DFT results

compound; symmetry; system; functional; remark; thermopower S with 1e+18 carriers/cm³ at room temperature [uV/K]; thermopower S with 1e+19 carriers/cm³ at room temperature [uV/K]; thermopower S with 1e+20 carriers/cm³ at room temperature [uV/K]; thermopower S with 1e+21 carriers/cm³ at room temperature [uV/K]
Cd1 Ge1 Te4 Tl2; I-42m; conduction-band electrons; r²SCAN+SOC; The undoped crystal's own electrons and holes change the coefficient by 10 μV/K or more up to 10¹⁸ per cm³ at 600 K and up to 10¹⁹ at 900 K, and the second set's often at heavier doping and lower temperature too. Those values hang on the gap, and on giving electrons and holes the same relaxation time. r2SCAN usually makes a gap too narrow. HSE06 gives these bands a gap of 0.59 eV; -472; -279; -120; -35